Formula, Space group, System, Method, Computed smallest direct gap [eV]
BaAs2O4, R-3m, -, HSE06+D3, 3.887
SrLaAgSe3, C2/m, "+1.5% biaxial strain in the (010) plane, other dimensions held", HSEsol, 1.730
orthorhombic ordered Sn0.75Ge0.25O2, "Immm, no. 71", "-2.4% equibiaxial strain in (001), other strain components zero", AM05, 1.638
monoclinic ordered TiSe2.5S0.5, "Pm, no. 6", -, HSE06+D3(BJ), 0.824
Zn3In2Se6, R3, -, r2SCAN, 1.392
tetragonal Ga4P3Bi, "I-42m, no. 121", -, PBEsol+D3(BJ), 0.580
monoclinic RbCdInI4Br2, "C2, no. 5", "biaxial ε_∥ = -0.75%, (001) plane", DD-RSH-CAM, 4.147
monoclinic Pb3Ti2SnO9, "Cm, no. 8", "uniaxial strain ∥ [001]: -4.5%, transverse dimensions constant", HSEsol, 3.688
orthorhombic ordered In0.2Ga0.8P0.6Sb0.4, "Imm2, no. 44", -, r2SCAN, 0.334
orthorhombic Ba2SnO4, "Fddd, no. 70", -, r²SCAN+D3(BJ), 3.224
trigonal Hf4SnS3Se7, "P3m1, no. 156", uniaxially strained by -0.8% along [1-100], PBE0, 2.597
triclinic BiPbF7, "P-1, no. 2", -, rVV10, 1.173